crystal & symmetry & case & method & E_hull after complete H extraction [meV atom⁻¹] \\
\hline
V2PdH2 & I4/mmm & element: H & r²SCAN & 37 \\